Compound, Space group, Case, Functional, Computed band gap [eV]
Cu3SbTe4, I-42m, +1% biaxial strain in the (001) plane, HSE, 0.00